DFT results

trisilylamine adsorbed on bare Ge(100), with buckled dimers (p(2×2)), coverage 0.78 per nm², reacted: split into Si3NH8 (on Ge) and H (on Ge), 1 Si-H bond opened
functional: RPBE-D3//r²SCAN+rVV10
remark: the same calculation in r2SCAN+rVV10 missed its lab check; other products may be lower
adsorption energy of the reacted state relative to the gas-phase molecule (negative if exothermic): -1.41 eV

acetylacetone (enol) adsorbed on bare wurtzite ZnO(10-10), coverage 0.75 per nm², reacted: split into C5H7O2 (on Zn) and H (on O), 1 O-H bond opened
functional: r²SCAN+rVV10
remark: other products may be lower
adsorption energy of the reacted state relative to the gas-phase molecule (negative if exothermic): -2.42 eV

EtI adsorbed on bare θ-TaN(0001), ending in Ta, coverage 1.12 per nm², reacted: split into C2H4 (on Ta), I (on Ta) and H (on Ta), 1 C-H and 1 I-C bonds opened
functional: r²SCAN+rVV10
remark: this method missed its lab check; the surface is metastable, as it has a lower form; other products may be lower
adsorption energy of the reacted state relative to the gas-phase molecule (negative if exothermic): -6.19 eV

RuCp2 adsorbed on bare TiN(111), ending in Ti, coverage 1.08 per nm², reacted: split into RuC10H8 (on Ti) and 2 × H (on Ti), 2 Ru-C and 2 C-H bonds opened
functional: rev-vdW-DF2
remark: the same calculation in r2SCAN+rVV10 missed its lab check; other products may be lower
adsorption energy of the reacted state relative to the gas-phase molecule (negative if exothermic): -7.01 eV

Hf(OiPr)4 adsorbed on dried amorphous SiO2, with strained, exposed Si and 1.4 free OH per nm², coverage 0.34 per nm², reacted: split into HfC9H21O3 (on O and Si) and C3H7O (on Si), 1 Hf-O bond opened
functional: RPBE-D3//r²SCAN+rVV10
remark: the same calculation in r2SCAN+rVV10 missed its lab check; one small patch, and a learned potential made the glass; counts from the monomer, though the vapour can be largely dimers; the surface is metastable, as it has a lower form; other products may be lower
adsorption energy of the reacted state relative to the gas-phase molecule (negative if exothermic): -4.20 eV

GaN(0001) with NH₂ on three of every four top Ga atoms and NH₃ on the fourth, with adsorbed HBr, coverage 0.95 per nm², reacted: split into Br (unbound) and H (on N), 1 Br-H bond opened
functional: rev-vdW-DF2//r²SCAN+rVV10
remark: not checked against measurements; the slab has an unscreened polarization field
adsorption energy of the reacted state relative to the gas-phase molecule (negative if exothermic): -1.20 eV

Ta(NMe2)5 adsorbed on bare AlN(10-10), coverage 0.59 per nm², reacted: split into TaC8H24N4 (on Al and N) and C2H6N (on Al), 1 Ta-N bond opened
functional: ωB97M-V//r²SCAN+rVV10
remark: not checked against measurements; other products may be lower
adsorption energy of the reacted state relative to the gas-phase molecule (negative if exothermic): -5.53 eV

CF₂ on bare alpha-Al₂O₃(0001), coverage 0.73 per nm², reacted: split into CF (on Al and O) and F (on Al), 1 C-F bond opened
functional: RPBE-D3//r²SCAN+rVV10
remark: not checked against measurements; other products may be lower
adsorption energy of the reacted state relative to the gas-phase molecule (negative if exothermic): -2.48 eV

CF₂/Cl/Si₀.₅Ge₀.₅(100)-(2×1) with 1 ML Cl, i.e. one Cl per surface dimer atom, coverage 0.82 per nm², reacted: its C on 1 Ge and 1 Si, inserted into a surface bond, and in the surface 1 Ge-Si bond opened
functional: HSE06-D3//r²SCAN+rVV10
remark: not checked against measurements; one random arrangement of the alloy; other products may be lower
adsorption energy of the reacted state relative to the gas-phase molecule (negative if exothermic): -1.99 eV

NH adsorbed on β-Si3N4(0001) with 6.0 NH2 and 6.0 NH per nm², coverage 0.67 per nm², reacted: N2H3 (with NH2 from the surface, on Si)
functional: ωB97M-V//r²SCAN+rVV10
remark: not checked against measurements; other products may be lower
adsorption energy of the reacted state relative to the gas-phase molecule (negative if exothermic): -2.61 eV

GeCl4 adsorbed on hydroxylated monoclinic HfO2(-111), with 2.3 terminal OH and 2.3 bridging OH per nm², coverage 0.76 per nm², reacted: split into GeCl3 (on Hf and O) and Cl (on Hf), 1 Ge-Cl bond opened
functional: r²SCAN+rVV10
remark: not checked against measurements; other products may be lower
adsorption energy of the reacted state relative to the gas-phase molecule (negative if exothermic): -2.00 eV

trimethyl(pyrrolidino)silane adsorbed on bare monoclinic WO3(001), coverage 0.92 per nm², reacted: its Si on 1 O, rearranged, and in the adsorbate 1 Si-C bond opened and 1 C-N bond formed
functional: RPBE-D3//r²SCAN+rVV10
remark: not checked against measurements; electrons probably enter the slab's conduction band, so it's sensitive to the cell and method; other products may be lower
adsorption energy of the reacted state relative to the gas-phase molecule (negative if exothermic): -2.03 eV